DFT results

YFeSc2O6 (Pna21) / r²SCAN+U / calculated direct band gap 3.38 eV
W2S5 (Amm2) / r²SCAN+rVV10 / formation energy per atom -0.61 eV/atom